DFT results

| Formula | Symmetry | Case | Method | Remark | Result |
|---|---|---|---|---|---|
| Sr2Rh2GeSi | P4mm | - | HSE06 | - | density of states within about 0.4 eV of the Fermi level 0.423 states/eV per atom |
| In4AsSb3 | P-1 | neutral In-on-Sb antisite (site 2 of 2), 32-atom cell | HISS | - | density of states within about 0.4 eV of the Fermi level 0.383 states/eV per atom |
| Pd₂Ta | Immm | Ga_Pd, 1 in 18 | r2SCAN | - | density of states within about 0.4 eV of the Fermi level 0.524 states/eV per atom |
| Y8P3S4 | C2/m | neutral S vacancy (site 3 of 3), 30-atom cell | PBEsol | - | density of states within about 0.4 eV of the Fermi level 0.412 states/eV per atom |
| SnNiRhLaSb | P4/nmm | - | HSE06 | - | density of states within about 0.4 eV of the Fermi level 0.433 states/eV per atom |
| Ir₇Mn₄Ge₆ | Im3̄m | Re_Mn, 1 in 8 | r²SCAN+rVV10 | not the ground state | density of states within about 0.4 eV of the Fermi level 0.462 states/eV per atom; spin polarisation near the Fermi level 9.02 %; net spin moment of the cell 33.61 μB; largest spin moment on one atom 4.344 μB |
| CaF2-type Al₂Pt | - | substitutional vanadium impurity at the Pt site, 1 in 8 | HSE06 | - | density of states within about 0.4 eV of the Fermi level 0.336 states/eV per atom; spin polarisation near the Fermi level -0.91 %; net spin moment of the cell 4.626 μB; largest spin moment on one atom 3.182 μB |
| CuRhSe₄ | P2/m | - | r²SCAN+rVV10 | - | density of states within about 0.4 eV of the Fermi level 0.229 states/eV per atom |
| WFe4Zn | F-43m | neutral Zn vacancy, 24-atom cell | r2SCAN | - | density of states within about 0.4 eV of the Fermi level 0.606 states/eV per atom; spin polarisation near the Fermi level 12.93 %; net spin moment of the cell 29.7 μB; largest spin moment on one atom 2.336 μB |
| Y5Si3 | P63/mcm | Au substituting for Si, 1 in 12 | HSEsol | - | density of states within about 0.4 eV of the Fermi level 0.517 states/eV per atom |
| BaYCo4P4 | P4/mmm | - | SOGGA11 | doubtful: the cells may be in different spin or electronic states, so their differences needn't come from the stated change | density of states within about 0.4 eV of the Fermi level 0.800 states/eV per atom |
| Ni₃Pt₄Fe₂ | C2/m | - | HSE06 | - | density of states within about 0.4 eV of the Fermi level 0.328 states/eV per atom; spin polarisation near the Fermi level -36.65 %; largest spin moment on one atom 3.637 μB |
| Pd₆FeHf | P6₃/mmc | - | MS-B86bl | - | density of states within about 0.4 eV of the Fermi level 0.563 states/eV per atom; spin polarisation near the Fermi level -21.06 %; largest spin moment on one atom 3.536 μB |
| Al₂Ni₄ZrSc | P6̄m2 | Ga_Al, 25% Ga | PBEsol | doubtful: differences from other cells or methods may come from unequal k-meshes, smearings or other settings | density of states within about 0.4 eV of the Fermi level 0.650 states/eV per atom |
| MoTi₂C₂Si | P3m1 | Ga_Si (6-fold site), 1 in 8 | PBEsol | - | density of states within about 0.4 eV of the Fermi level 0.391 states/eV per atom |
| Cu₂Ag₃ | R3̄m | - | LDA | - | density of states within about 0.4 eV of the Fermi level 0.283 states/eV per atom |